formula	method	remark	area-normalized resistance [fΩ m²]	average probability of electron reflection [%]	Landauer–Büttiker conductance per unit area [×10¹⁵ S/m²]
the Σ13 (431)[-111] symmetric tilt grain boundary in bcc Nb	r2SCAN + Landauer transport	this method missed its lab check	0.557	51.1	0.9171